Calculated properties

With ωB97X-D3(BJ), we obtain for the reactant complex of the gas-phase ligand exchange Rh(acac)(cod) + BH3 → RhH(cod) + BH2OC(CH3)(CHC(CH3)(O)) (singlet; acac: acetylacetonate, cod: 1,5-cyclooctadiene) an interatomic distance R(Rh-O) for the bond cleaved during the reaction of 2.11 Å, a Mayer bond order of the Rh–O bond broken in the reaction of 0.61, an interatomic distance R(B-H) for the bond cleaved during the reaction of 1.23 Å, a Mayer bond order of the B–H bond broken in the reaction of 0.92, a Rh–H distance (bond formed in the reaction) of 2.36 Å and a bond order (Mayer) of the Rh–H bond formed on going from reactants to products of 0.05. Calculations on the metal atom (of those within 4 Å) whose 1s level changes most at interstitial H (charge +1) in amorphous InGaZnO4 of low density (5.53 g/cm³) with r2SCAN ΔSCF (remark: not checked against measurements; a learned potential made the glass; some sites include a lasting rearrangement of the glass) yield a 1σ spread of the Ga 2p core-level binding-energy shift over 10 sites where that atom is Ga of 0.29 eV and a 1σ spread of the In 3d core-level binding-energy shift over 11 sites where that atom is In of 0.32 eV. With HSE06 on r2SCAN geometries, we obtain for 3C-SiC (F-43m) with Ge on 1.56% of the Si sites (7.6×10²⁰ cm⁻³) (periodic array of neutral dopants, at the undoped r2SCAN lattice, no spin-orbit coupling) (remark: not checked against measurements) a free carriers per dopant in the host bands of 0.00, a theoretical band gap of the pristine host of 2.223 eV and a theoretical minimum filled-to-empty band gap E_gap of the doped material across the Brillouin-zone sampling points of 2.228 eV. Calculations on gaseous Zn(CH2SiMe3)Cl (name: chloro(trimethylsilylmethyl)zinc) with ωB97M-V//ωB97X-D3(BJ) yield an ionisation energy (vertical) of 9.89 eV. Calculations on an O atom (bonded to 1 In, 1 Ga and 2 Zn at 1.89 to 2.16 Å) in a-In–Ga–Zn–O with cation ratio In:Ga:Zn = 1:1:2 (non-defective cell, melt-quench realization 5) with DFT (r2SCAN) (remark: such values missed their lab check; a learned potential made the glass) yield a ¹⁷O QCC (C_Q) of -2.45 MHz and a quadrupolar asymmetry parameter ηQ of 0.05. With r2SCAN-D4//ωB97X-D3(BJ), we obtain for the gas-phase dissociative electron attachment e⁻ + SiHFClI → SiFClI⁻ + H (remark: not checked against measurements) a 0 K thermochemical threshold energy of 0.87 eV. Calculations on a C atom (in C4H12N, which has no bond to the surface; bonded to 3 H and C; one of 3 alike) of reacted tBuNH2 (turned into C4H12N (with H from the slab, with no bond to the surface)) on a-SiO2 with OH coverage of 4.1 nm⁻² (θ = 0.69 nm⁻²) with r2SCAN ΔSCF on r2SCAN+rVV10 geometries (remark: its lab check passed, but had no case like this; one small patch, and a learned potential made the glass; the surface is metastable, as it has a lower form; other products may be lower) yield a C 1s binding energy (referenced to the vacuum level of the adsorbate-free surface, calibrated to one measured line) of 290.75 eV. With DD-r2SCAN, we obtain for W on Ga's site in β-Ga2O3 [C2/m] (on the Ga site with 6 O neighbours at a mean 2.00 Å, net spin 2 μB at charge +1 and 3 μB at charge 0) (remark: such values missed their lab check) an E(q = +1, Req of q = 0) − E(q = +1, Req of q = +1) of 1.05 eV, a Huang–Rhys factor in charge state +1, starting from the geometry of charge state 0 of 17, a ħΩ (charge +1, +1/0 configuration coordinate) of 55 meV, an E(q = 0, Req of q = +1) − E(q = 0, Req of q = 0) of 1.04 eV, a Huang–Rhys factor in charge state 0, starting from the geometry of charge state +1 of 18 and a ħΩ (charge 0, +1/0 configuration coordinate) of 52 meV. With r2SCAN+rVV10, we obtain for GaN(0001) with three F for every four top Ga atoms and adsorbed TiCl4 (coverage 0.95 × 10¹⁴ cm⁻², molecular state) (remark: partly dissociated, with a bond stretched by over 18%; the slab has an unscreened polarization field; a bond of the surface opens) a shortest bond from adsorbate Cl to surface Ga of 2.30 Å, a shortest bond from adsorbate Ti to surface F of 1.98 Å and a largest Ti-Cl bond length change, adsorbed minus free molecule of 0.432 Å. With RPBE//rev-vdW-DF2, we obtain for CI* → C* + I* on Ru(0001) (remark: no saddle was found on the path) a peak energy of the proposed reaction pathway with respect to the adsorbed reactant of 0.00 eV. With optB88-vdW//rev-vdW-DF2, we obtain for the reaction SiBr3* → SiBr2* + Br* on Si-terminated ZrSi2(021) (axes c < a < b) (remark: not checked against measurements) a reaction energy for separately adsorbed reactants and products of -0.73 eV. With transition-state theory on rev-vdW-DF2//r2SCAN+rVV10, we obtain for ethanol adsorbed on TiN (100), bare (A = 1.16 nm², P = 10 Pa) (remark: not checked against measurements) a log10 of the equilibrium fractional coverage by the intact molecule at 250 °C, ignoring reactions of -5.7. With r2SCAN+rVV10, we obtain for a full inhibitor layer of (dimethylamino)trimethylsilane (bound by SiMe3(NMe2) + H* → SiC3H9* + C2H7N) on hydroxylated m-ZrO2(-111) with 4.5 bridging OH/nm² (grafting density 3.0 molecules/nm², 1.33 nm² simulation cell) a HOMO level of the slab relative to vacuum of -6.20 eV and a lowest unoccupied state of the slab, referenced to vacuum of -1.92 eV. With DD-PBE0 on HSE06 geometries, we obtain for P on Ge's site next to a vacancy of Si in zinc-blende SiGe [F-43m] (an ordered alloy, charge -2, spin 1/2, about Cs symmetry, nucleus: Si with 4 Ge at 2.40 to 2.44 Å, 4.44 Å from the atom with the most spin, mean of 2 alike) a spin-up minus spin-down electron count in the atom's Voronoi cell of 0.012 electrons. Calculations on Ge–Si oxidation by HO2⁻(aq) in SiGe modeled as the Ge(SiH3)(OH)2-SiH3 cluster (stepwise oxidation mechanism, 4 additional explicit waters, etchant concentration 1 mol/L) with LC-ωPBE-D3(BJ)/SMD//B3LYP-D4 (remark: this method missed its lab check; the change with temperature is unreliable; ωB97M-V's barriers for Ge and SiGe are far above those from measured etch rates) yield a log10 of the Eyring rate constant per bond (s⁻¹) at 80 °C and 1 M etchant of 4.5. With DFT (r2SCAN), we obtain for oxygen vacancy (V_O) close to the interface between amorphous Al2O3 and amorphous InGaZnO4 (1.4 Å into the amorphous Al2O3 from interface 2, total charge +1, reaction: H in the O vacancy → the vacancy + H on a nearby anion) (remark: one path at one site in one model; the products have a lower arrangement; only H's modes are counted; not checked against measurements) a zero-point energy correction to the forward activation energy, with hydrogen of -0.087 eV, a zero-point correction to the forward migration or reaction barrier for ²H of -0.062 eV, a ZPVE correction to the reverse reaction barrier with H of -0.189 eV, a zero-point contribution to the barrier of the back reaction with deuterium of -0.134 eV, a ZPE correction to ΔE_rxn with ordinary hydrogen (protium) of 0.102 eV and a difference in zero-point energy between products and reactants, with deuterium of 0.072 eV.